Simulation summary

* NaLiSrBr4 in Cm, at 4 GPa: WC volume 25.2 Å^3/atom
* tetragonal niobium selenide (NbSe$_4$) in P4/mcc: DFT-PBEsol calculated band-gap energy 0.00 eV